RbKCd2As2 (rubidium potassium cadmium arsenide) (P-3m1) by DFT-PBEsol (remark: without LO-TO splitting) → highest Γ-point phonon frequency 192 cm-1
MgSe (No. 136) by PET-MAD-S 1.6 (machine-learned potential) → atomic volume 27.5 Å^3/atom
AsBiPSbSc$_4$ (No. 10) by BEEF-vdW → computed band gap E$_g$ 0.00 eV
LaOPZn (No. 166), -4.5% uniaxial strain along [11-20], other dimensions held by HSE03 → lowest zone-centre optic mode frequency (negative when imaginary) 78.01 cm-1
Pd3Au (Pmm2) by MACE-MPA-0 (machine-learned potential) → atomic volume 16.3 Å^3/atom
AsLaORh (No. 129) by MACE-MPA-0 (machine-learned potential) → ΔE$_f$ -2.03 eV atom⁻¹
Pd$_2$ScY (No. 225) by PET-OMat-S (machine-learned potential) → isotropic shear modulus μ (Hill approximation) 23.39 GPa, polycrystalline Young's modulus (Hill) 64.95 GPa, elastic stiffness coefficient c$_{11}$ 134.2 GPa, elastic stiffness coefficient c$_{12}$ 78.19 GPa, elastic stiffness coefficient c$_{44}$ 20.73 GPa, Poisson's ratio (Voigt–Reuss–Hill average) 0.388
Ga5N2P2As (R3m) by DFT-HSE06 → atomic volume 17.1 Å^3/atom
AlIrNbTi (No. 216) by DFT-r2SCAN (remark: not the ground state) → electronic DOS in a window of about ±0.2 eV centered on the Fermi energy 0.318 states/eV per atom, mean Fermi velocity ⟨v$_F$⟩ 2.607 10⁵ m/s, DOS spin polarization near E$_F$ -1.54 %, maximum atom-resolved spin moment 1.725 μB
InAl3BAs5 (R3m) by GFN1-xTB (tight binding) → lowest zone-centre optic mode frequency (negative when imaginary) -27.38 cm-1
SSe$_3$TeZn$_5$ (No. 160) by r2SCAN+rVV10 → electron band mass 0.14 m_0
Sr3Sc2O6 (I4/mmm), +1.2% biaxial strain in the (001) plane by SevenNet-l3i5 (machine-learned potential) → atomic volume 15.7 Å^3/atom
NbAu2Ag (P4/mmm) by DFT (LDA) → atomic volume 16.5 Å^3/atom
Pb$_7$Sn$_3$ (No. 12), +2% biaxial strain in the (001) plane by DFT-PBEsol (remark: without LO-TO splitting) → highest Γ-point phonon frequency 83 cm-1
Co$_4$FeZn$_3$ (No. 123) by HSE12s → computed band gap E$_g$ 0.00 eV
BBaS$_4$Y (No. 12) by DFT-r2SCAN → lowest zone-centre optic mode frequency (negative when imaginary) -48.76 cm-1, average ε$_∞$ 5.251, orientationally averaged refractive index in the long-wavelength limit 2.292
MoN$_2$Ti (No. 141) by PBEsol+DMFT → largest paramagnetic-state d-shell local moment at long times 0.250 μB, max. instantaneous d moment 1.691 μB, ratio of the quasiparticle effective mass to the band mass 1.232
GeO$_4$Zr (No. 12) by DFT-HSE06 → ΔE$_f$ -2.56 eV atom⁻¹
NbS$_6$SnTa (No. 8) by SevenNet-0 (machine-learned potential) → maximum zone-centre vibrational frequency of the computational cell 410.1 cm-1
AlF$_6$Y (No. 225), -3% biaxial strain in the (001) plane by PET-OMat-S (machine-learned potential) → atomic volume 15.2 Å^3/atom
La2ZnPdO6 (R-3) by DFT-r2SCAN → ΔE$_f$ -2.42 eV atom⁻¹
ScRuCo2C (P4/mmm), +2% biaxial strain in the (001) plane, other dimensions held by DFT-r2SCAN → electronic DOS in a window of about ±0.2 eV centered on the Fermi energy 0.385 states/eV per atom, DOS spin polarization near E$_F$ -7.62 %, maximum atom-resolved spin moment 1.163 μB, E(ε) − E(0) 13.08 meV/atom, mean in-plane stress σ$_∥$ (positive = tensile) 8.531 GPa
ScZn3InO6 (R3m), at 2 GPa by GW (G0W0 from r2SCAN) → computed minimum vertical band gap 3.126 eV
Na$_3$NbS$_2$Se$_2$ (No. 42) by DFT-PBEsol → ΔE$_f$ -1.01 eV atom⁻¹